DFT results

| Compound | Space group | Theory | Bulk modulus K [GPa] |
|---|---|---|---|
| YAgSe | Pnma, No. 62 | r2SCAN+rVV10 | 65 |
| Rh2Ti2V2N3 | P-3m1, No. 164 | DFT (r2SCAN) | 232 |
| TlHo2(AsO4)3 | I41/a, No. 88 | r2SCAN+rVV10 | 164 |
| KIr6GeAs3 | P-6m2, No. 187 | DFT (r2SCAN) | 209 |
| MgSc6Hf(AsO4)8 | I-42m | DFT (r2SCAN) | 158 |
| Na2Cu(SO4)2 | P-1 | r2SCAN+U+rVV10 | 39 |
| Ho8Ir7Si | Pm-3m, No. 221 | DFT (r2SCAN) | 136 |
| Y2Th3Sn3 | P63/mcm, No. 193 | DFT (r2SCAN) | 71 |